Calculated properties

Within HSE, tetragonal Hf3ScP2 (No. 115) is found to have a computed band gap E_g of 0.00 eV. tetragonal CaScAl6 (No. 123) was studied in GGA-PBEsol, where its computed band gap E_g equals 0.00 eV. Within evGW0@PBEsol, orthorhombic SrSn3Ti4O12 (No. 38) (at 4 GPa) is found to have a computed band gap E_g of 3.18 eV. Within HSE, α-cristobalite SiO2 (P41212) is found to have a computed band gap E_g of 7.40 eV. Experimentally, SiO2 (amorphous, fused silica) has a band gap of 9.0 eV (298 K).